Computed values

Formula	Case	Functional	Remark	¹⁷O quadrupole coupling constant (C_Q) [MHz]	EFG asymmetry parameter η
amorphous phase of InGaZnO4 (270 K/ps quench)	O atom (bonded to 1 In and 2 Zn at 1.89 to 2.07 Å), defect-free, quenched sample 7	r²SCAN	such values missed their lab check; a learned potential made the glass	3.78	0.55